DFT results

When neutral interstitial zinc (Zn(i)) in Sr2AgZn4Ga3 in P-4m2 (30-atom supercell, referenced to the pure elements) is calculated with DFT-PBEsol, the ΔE_f is 1.4 eV.
When the neutral carbon interstitial (C(i)) in Ag2GaAl6 in C2/m (27-atom supercell, referenced to the pure elements) is calculated with DFT (LDA) (remark: doubtful: it includes the strain energy of another functional's geometry), the ΔE_f is 1.4 eV.
When a neutral lead vacancy defect (v(Pb)) (site 3 of 4) in Pb2SnS2Se in Pm (24-atom supercell, referenced to the pure elements) is calculated with DFT (LDA) (remark: doubtful: it includes the strain energy of another functional's geometry), the ΔE_f is 2.3 eV.
We ran r2SCAN+rVV10 on a neutral aluminum vacancy defect (v(Al)) (next to 4 Ag and 8 Al) in Ag3Al5 in P2/m (32-atom cell, Ag-rich growth conditions) and found that its ΔE_f is 0.7 eV.
We ran DFT-r2SCAN on a neutral barium vacancy defect (v(Ba)) (9-fold site) in Ba4Sc3O10 in I4/mmm (34-atom supercell, referenced to the pure elements) and found that its ΔE_f is 10.0 eV.
We ran r2SCAN-L on neutral silicon on the germanium site (Si(Ge)) in YIr6Ge3Si in P-6m2 (33-atom supercell, referenced to the pure elements) (remark: doubtful: it includes the strain energy of another functional's geometry) and found that its ΔE_f is -0.8 eV.
We ran vdW-DF on a neutral tellurium vacancy defect (v(Te)) (site 2 of 3) in MgSn4Te5 in C2/m (30-atom supercell, referenced to the pure elements) (remark: doubtful: it includes the strain energy of another functional's geometry) and found that its ΔE_f is 1.8 eV.
When a neutral Ag vacancy in Sc3Rh2Ag in P4/mmm (24-atom cell, from the pure elements) is calculated with DFT-PBEsol (remark: doubtful), the ΔE_f is 1.3 eV.
We ran DFT-HSE06 on a neutral beryllium vacancy defect (v(Be)) in KBe4As3 in P4/mmm (32-atom supercell, referenced to the pure elements) (remark: doubtful: it includes the strain energy of another functional's geometry) and found that its ΔE_f is 1.4 eV.
We ran MS0 on a neutral P vacancy in In2Ga2PSb3 in P3m1 (32-atom cell, from the pure elements) (remark: doubtful: it includes the strain energy of another functional's geometry) and found that its ΔE_f is 2.4 eV.
We ran r2SCAN+SOC on a neutral gold vacancy defect (v(Au)) in ZrNiAuAl in P-6m2 (32-atom supercell, referenced to the pure elements) (remark: doubtful: it includes the strain energy of another functional's geometry) and found that its ΔE_f is 2.3 eV.
We ran SevenNet-l3i5 (machine-learned potential) on a neutral tin vacancy defect (v(Sn)) in Pd9AuSn2 in P4/mmm (24-atom supercell, referenced to the pure elements) and found that its ΔE_f is 3.0 eV.
We ran rev-vdW-DF2 on neutral indium on the zinc site (In(Zn)) (site 2 of 2) in MgRh4Zn2In in P4/mmm (32-atom supercell, referenced to the pure elements) (remark: doubtful: it includes the strain energy of another functional's geometry) and found that its ΔE_f is 0.2 eV.
When a neutral Al-on-Ga antisite in YPt4GaAl2 in R-3m (32-atom cell, from the pure elements) is calculated with SevenNet-0 (machine-learned potential), the ΔE_f is -1.0 eV.
We ran optB86b-vdW on the neutral hydrogen interstitial (H(i)) in Fr3As in P63/mmc (24-atom supercell, referenced to the pure elements) (remark: doubtful: it includes the strain energy of another functional's geometry) and found that its ΔE_f is 0.1 eV.
When a neutral niobium vacancy defect (v(Nb)) (site 1 of 3) in Nb5Ge in Cmmm (24-atom cell, Ge-rich growth conditions) is calculated with DFT-PBEsol, the ΔE_f is 1.4 eV.
When a neutral tellurium vacancy defect (v(Te)) in ordered ZnSe0.75Te0.25 in Pmm2 (32-atom supercell, referenced to the pure elements) is calculated with SCAN+rVV10 (remark: doubtful: it includes the strain energy of another functional's geometry), the ΔE_f is 1.9 eV.
We ran optB88-vdW on a neutral iridium vacancy defect (v(Ir)) in YTiIr2Al in I-4m2 (25-atom supercell, referenced to the pure elements) (remark: doubtful: it includes the strain energy of another functional's geometry) and found that its ΔE_f is 3.0 eV.
We ran DFT-r2SCAN on the neutral lithium interstitial (Li(i)) in GeSi11 in C222 (24-atom cell, Ge-rich growth conditions) and found that its ΔE_f is 0.4 eV.
We ran rMS-RPBEl on neutral mercury on the cadmium site (Hg(Cd)) (site 1 of 2) in Cd2HgZn3Se6 in Cm (36-atom supercell, referenced to the pure elements) (remark: doubtful: it includes the strain energy of another functional's geometry) and found that its ΔE_f is 0.8 eV.
We ran DFT-HSE06 on a neutral hafnium vacancy defect (v(Hf)) (site 2 of 3) in Hf3Zr2CN4 in R3m (30-atom supercell, referenced to the pure elements) (remark: doubtful: it includes the strain energy of another functional's geometry) and found that its ΔE_f is 4.9 eV.
We ran r2SCAN+SOC on a neutral calcium vacancy defect (v(Ca)) (4-fold site) in Ca5TaN4F2 in Amm2 (36-atom supercell, referenced to the pure elements) (remark: doubtful: it includes the strain energy of another functional's geometry) and found that its ΔE_f is 0.8 eV.
When a neutral strontium vacancy defect (v(Sr)) (3-fold site) in Sr5Pd2Ag in Fmmm (32-atom supercell, referenced to the pure elements) is calculated with DFT-PBEsol (remark: doubtful: it relaxed to a cell whose proportions differ from the given one's by over 8%), the ΔE_f is 1.4 eV.
We ran DFT-PBEsol on a neutral S interstitial in Sc6ZrS8 in Fm-3m (30-atom cell, from the pure elements) and found that its ΔE_f is 2.2 eV.
When a neutral strontium vacancy defect (v(Sr)) in SrPb3S4 in Cmmm (32-atom supercell, referenced to the pure elements) is calculated with MACE-MPA-0 (machine-learned potential), the ΔE_f is 4.8 eV.
When a neutral Ga-on-Mn antisite in Mn3GaVSe8 in R3m (26-atom cell, from the pure elements) is calculated with DFT-PBEsol (remark: doubtful), the ΔE_f is 0.3 eV.
We ran GAM on a neutral Te interstitial in Cd5STe4 in I-4m2 (30-atom cell, from the pure elements) (remark: doubtful: it includes the strain energy of another functional's geometry) and found that its ΔE_f is 2.7 eV.
We ran WC on a neutral scandium vacancy defect (v(Sc)) (site 1 of 3) in Sc5Te8 in C2/m (26-atom cell, Sc-rich growth conditions) (remark: doubtful: it includes the strain energy of another functional's geometry) and found that its ΔE_f is 4.8 eV.
We ran DFT-PBEsol on a neutral arsenic vacancy defect (v(As)) in Ga2NAs in R3m (28-atom supercell, referenced to the pure elements) and found that its ΔE_f is 0.1 eV.
We ran DFT-r2SCAN on a neutral arsenic vacancy defect (v(As)) in CsH6AsC2Se2 in C2/c (48-atom supercell, referenced to the pure elements) and found that its ΔE_f is 1.8 eV.
When a neutral Ti vacancy (6-fold site) in Ti3C2As in P63/mmc (48-atom cell, from the pure elements) is calculated with DFT-PBEsol, the ΔE_f is 7.6 eV.
When a neutral barium vacancy defect (v(Ba)) in Ba2AuInO4 in P4/mmm (32-atom supercell, referenced to the pure elements) is calculated with MACE-MPA-0 (machine-learned potential), the ΔE_f is 5.7 eV.